When the (112̄0) surface plane of MgSnSTe (R3m) (film thickness 10.1 Å) is calculated with SevenNet-l3i5 (machine-learned potential), the γ_surf is 0.32 J/m2.